Computed values

| compound | symmetry | system | theory | result |
|---|---|---|---|---|
| wolframite-type scandium tantalate | P2/c | point defect Nb_Sc, 1 in 4 | DFT-HSE06 | a 4.804 Å; b-axis lattice constant 5.708 Å; cell length c 5.131 Å; avg. dopant–NN distance (6 neighbors) 2.128 Å; ΔV_atom/V_atom 0.915 % |
| TaNb14Rh | P4/mmm | - | DFT-r2SCAN | a 6.563 Å; cell length c 6.553 Å |
| ordered GeS0.375Se0.5Te0.125 | Cm | - | DFT-PBEsol | a 6.757 Å; b-axis lattice constant 3.890 Å; cell length c 26.12 Å |
| MgTiGa2 | P4/mmm | point defect Al_Mg, 1 in 8 | DFT-r2SCAN | a 4.062 Å; cell length c 3.893 Å; avg. dopant–NN distance (12 neighbors) 2.806 Å; ΔV_atom/V_atom -0.734 % |
| Hf6CrSn2 | P-62m | - | DFT-r2SCAN | a 7.890 Å; cell length c 3.478 Å; volumetric mass density 12.04 g cm⁻³; mean nearest-neighbor separation 2.821 Å; avg. distance from Sn to its 9 NNs 3.029 Å |
| NbVO5 | Pnma | Br substituting for O (site 3 of 4), 1 in 20 | DFT-r2SCAN | a 12.13 Å; b-axis lattice constant 5.554 Å; cell length c 7.039 Å; mean dopant–nearest-neighbour distance 2.318 Å; ΔV_atom/V_atom 2.605 % |
| molybdenum ditelluride (MoTe2) | - | point defect Ta_Mo in a sheet, 1 in 12 | DFT-r2SCAN | a 3.570 Å; thickness between the outermost atoms 3.619 Å; avg. dopant–NN distance (6 neighbors) 2.772 Å; change in the in-plane area per atom 0.467 % |
| GeTe2 | I-42d | In substituting for Ge, 6.25% In | DFT-PBEsol | a 5.775 Å; cell length c 11.34 Å; avg. dopant–NN distance (4 neighbors) 2.791 Å; ΔV_atom/V_atom -1.044 % |